{"compound": "rhombohedral Co3Pu", "space_group": "R-3m, No. 166", "system": "+1% (0001) biaxial strain", "method": "DFT (PBEsol)", "remark": "doubtful", "volume [Å³/atom]": 13.5}